RbBiS2 (rubidium bismuth sulfide) in R-3m
functional: HSE06 + SOC
Seebeck coefficient α at 900 K without doping: -498 μV K⁻¹